First-principles data

Crystal & Symmetry & Case & Theory & Remark & Result & experimental value \\
\hline
TiVGe & P-62m & - & GGA-PBEsol & - & crystal density 6.443 g/cc; mean nearest-neighbor separation 2.530 angstrom; a-axis lattice constant 6.724 angstrom; cell parameter along the c axis 3.386 angstrom; average V-site bond length (12 nearest neighbors) 2.773 angstrom & - \\
CO2 (carbon dioxide) & Pa-3 & +1.5% uniaxial strain along [110] & HSE06+D3 & - & crystal density 1.584 g/cc; mean nearest-neighbor separation 1.162 angstrom; shortest O–X distance (X in the first shell) 1.162 angstrom; d_max from O to its first coordination shell 1.162 angstrom & unstrained CO2 (solid, Pa-3): density = 1.56 g/cm³ (solid) \\
ordered Mg0.5Hg0.5SnSe2 & Cmmm & - & r²SCAN & - & crystal density 6.543 g/cc; mean nearest-neighbor separation 2.854 angstrom & - \\
CoCl2 (cobalt chloride) & P-3m1 & - & r2SCAN+rVV10 & - & crystal density 3.544 g/cc; mean nearest-neighbor separation 2.426 angstrom; a-axis lattice constant 3.519 angstrom; cell parameter along the c axis 5.672 angstrom; minimum Co–neighbor distance d_min 2.426 angstrom & CoCl2 (hexagonal, R-3m): density = 3.36 g/cm³ (298 K) \\
YTa3O9 & Pnma & - & r²SCAN & - & crystal density 8.510 g/cc; mean nearest-neighbor separation 1.990 angstrom; a-axis lattice constant 6.412 angstrom; unit-cell parameter b 7.572 angstrom; cell parameter along the c axis 12.47 angstrom; average Y-site bond length (9 nearest neighbors) 2.436 angstrom & - \\
Cd6TiO8 & Fm-3m & - & HSE & - & crystal density 6.954 g/cc; mean nearest-neighbor separation 2.172 angstrom; a-axis lattice constant 9.330 angstrom; average Cd-site bond length (6 nearest neighbors) 2.349 angstrom & - \\
In2C3N6 & C2/m & - & HSE & - & crystal density 4.522 g/cc; mean nearest-neighbor separation 1.385 angstrom; a-axis lattice constant 13.49 angstrom; unit-cell parameter b 3.659 angstrom; cell parameter along the c axis 5.205 angstrom; interaxial angle β in the conventional cell 88.98 deg & - \\
TiCo3Al5 & Imm2 & - & r²SCAN & - & crystal density 4.468 g/cc; mean nearest-neighbor separation 2.376 angstrom; a-axis lattice constant 4.126 angstrom; unit-cell parameter b 11.05 angstrom; cell parameter along the c axis 5.862 angstrom; average Co-site bond length (8 nearest neighbors) 2.449 angstrom & - \\
Pd8Zn3 & C2/m & - & r²SCAN & - & crystal density 10.84 g/cc; mean nearest-neighbor separation 2.680 angstrom; a-axis lattice constant 8.654 angstrom; unit-cell parameter b 3.816 angstrom; cell parameter along the c axis 10.11 angstrom; interaxial angle β in the conventional cell 106.0 deg & - \\
Ga6As3Sb2Bi & C2/m & - & r²SCAN & - & crystal density 6.985 g/cc; mean nearest-neighbor separation 2.703 angstrom; a-axis lattice constant 17.57 angstrom; unit-cell parameter b 3.856 angstrom; cell parameter along the c axis 8.062 angstrom; interaxial angle β in the conventional cell 107.5 deg & - \\
MnCo2Al & Pm-3m & - & r²SCAN & - & crystal density 7.202 g/cc; mean nearest-neighbor separation 2.460 angstrom; a-axis lattice constant 5.690 angstrom & - \\
CoNb & Pm-3m & - & r²SCAN & - & crystal density 8.636 g/cc; mean nearest-neighbor separation 2.667 angstrom; a-axis lattice constant 3.079 angstrom; average Nb-site bond length (8 nearest neighbors) 2.667 angstrom & - \\
RbKNaBi & P63mc & - & r²SCAN & - & crystal density 3.551 g/cc; mean nearest-neighbor separation 3.555 angstrom; a-axis lattice constant 5.772 angstrom; cell parameter along the c axis 11.56 angstrom; average Bi-site bond length (3 nearest neighbors) 3.332 angstrom & - \\
Co2PdPtNi5 & P-1 & P-1 order with 0% unlike pairs & r²SCAN & - & crystal density 11.20 g/cc; mean nearest-neighbor separation 2.471 angstrom; a-axis lattice constant 5.677 angstrom; unit-cell parameter b 6.740 angstrom; cell parameter along the c axis 6.765 angstrom & - \\
TiTa2CrN4 & R3m & - & GGA-PBEsol & - & crystal density 11.10 g/cc; mean nearest-neighbor separation 2.114 angstrom; a-axis lattice constant 3.028 angstrom; cell parameter along the c axis 29.27 angstrom; average Ta-site bond length (6 nearest neighbors) 2.172 angstrom & - \\
Nb4V2Mo3 & P-3m1 & - & r²SCAN & - & crystal density 8.715 g/cc; mean nearest-neighbor separation 2.679 angstrom; a-axis lattice constant 4.527 angstrom; cell parameter along the c axis 8.172 angstrom; average V-site bond length (8 nearest neighbors) 2.749 angstrom & - \\
FePd3Ag & Cmcm & - & r²SCAN & - & crystal density 10.76 g/cc; mean nearest-neighbor separation 2.704 angstrom; a-axis lattice constant 4.008 angstrom; unit-cell parameter b 18.68 angstrom; cell parameter along the c axis 3.985 angstrom; average Ag-site bond length (12 nearest neighbors) 2.754 angstrom & - \\
Ti2TaRu3 & Cmmm & - & r²SCAN & - & crystal density 10.76 g/cc; mean nearest-neighbor separation 2.667 angstrom; a-axis lattice constant 4.391 angstrom; unit-cell parameter b 13.14 angstrom; cell parameter along the c axis 3.103 angstrom; average Ru-site bond length (12 nearest neighbors) 2.823 angstrom & - \\
AlH2Br & C2/m & - & HSE06+D3 & - & crystal density 2.087 g/cc; mean nearest-neighbor separation 1.783 angstrom; a-axis lattice constant 9.996 angstrom; unit-cell parameter b 6.313 angstrom; cell parameter along the c axis 6.658 angstrom; interaxial angle β in the conventional cell 124.4 deg & - \\
CrCoGe & P-62m & - & GGA-PBEsol & - & crystal density 8.274 g/cc; mean nearest-neighbor separation 2.372 angstrom; a-axis lattice constant 5.924 angstrom; cell parameter along the c axis 3.637 angstrom; average Cr-site bond length (11 nearest neighbors) 2.674 angstrom & - \\
CrAlF6 & P4/mmm & P4/mmm order with 67% unlike pairs & HSE & - & crystal density 3.145 g/cc; mean nearest-neighbor separation 1.820 angstrom & - \\
YSc2O3 & P-3m1 & - & r²SCAN & - & crystal density 5.216 g/cc; mean nearest-neighbor separation 2.237 angstrom; a-axis lattice constant 3.209 angstrom; cell parameter along the c axis 8.096 angstrom; average O-site bond length (6 nearest neighbors) 2.297 angstrom & - \\
SbAs & Pmma & Pmma order with 67% unlike pairs & r2SCAN+D3(BJ) & - & crystal density 6.332 g/cc; mean nearest-neighbor separation 2.671 angstrom & SbAs (hexagonal, R-3m): density = 6 g/cm³ (298 K) \\
PuGe & Pnma & - & GGA-PBEsol & - & crystal density 11.90 g/cc; mean nearest-neighbor separation 2.783 angstrom; a-axis lattice constant 8.453 angstrom; unit-cell parameter b 3.978 angstrom; average Ge-site bond length (2 nearest neighbors) 2.623 angstrom & - \\
CdOsH6 & R-3 & - & r²SCAN & - & crystal density 7.792 g/cc; mean nearest-neighbor separation 1.748 angstrom; a-axis lattice constant 4.199 angstrom; cell parameter along the c axis 12.92 angstrom; average H-site bond length (first coordination sphere) 1.709 angstrom & - \\
AgSb & Cmcm & - & r²SCAN & - & crystal density 8.400 g/cc; mean nearest-neighbor separation 2.861 angstrom; a-axis lattice constant 4.073 angstrom; unit-cell parameter b 10.57 angstrom; cell parameter along the c axis 4.218 angstrom; average Sb-site bond length (7 nearest neighbors) 3.009 angstrom & - \\
K3AlF6 & Fm-3m & +2% biaxial strain in the (001) plane & HSE & - & crystal density 2.589 g/cc; mean nearest-neighbor separation 2.139 angstrom; shortest F–X distance (X in the first shell) 1.804 angstrom; d_max from F to its first coordination shell 1.829 angstrom; strain along the (001) plane normal -0.658 % & - \\
ordered Hf0.5Ti0.5VN & Pm & - & r²SCAN & doubtful: the cell's symmetry or starting geometry may have kept it from a lower structure & crystal density 8.121 g/cc; mean nearest-neighbor separation 2.022 angstrom; a-axis lattice constant 4.865 angstrom; unit-cell parameter b 3.031 angstrom; cell parameter along the c axis 4.943 angstrom; interaxial angle β in the conventional cell 92.21 deg & - \\
Al5N2PAs2 & R3m & - & r²SCAN & - & crystal density 3.365 g/cc; mean nearest-neighbor separation 2.129 angstrom; a-axis lattice constant 3.614 angstrom; cell parameter along the c axis 44.99 angstrom; average Al-site bond length (first coordination sphere) 2.241 angstrom & - \\
RhCo7 & Fm-3m & +4.5% biaxial strain in the (001) plane & GGA-PBEsol & - & crystal density 9.520 g/cc; mean nearest-neighbor separation 2.478 angstrom; shortest Rh–X distance (X in the first shell) 2.478 angstrom; d_max from Rh to its first coordination shell 2.602 angstrom; strain along the (001) plane normal -5.767 % & - \\
Tl2HCl & P4/mmm & - & GGA-PBEsol & - & crystal density 6.784 g/cc; mean nearest-neighbor separation 2.983 angstrom; a-axis lattice constant 4.274 angstrom; cell parameter along the c axis 5.966 angstrom; average Tl-site bond length (6 nearest neighbors) 3.009 angstrom & - \\
La2Bi & I4/mmm & - & r²SCAN & - & crystal density 7.845 g/cc; mean nearest-neighbor separation 3.372 angstrom; a-axis lattice constant 4.706 angstrom; cell parameter along the c axis 18.61 angstrom; average Bi-site bond length (9 nearest neighbors) 3.446 angstrom & - \\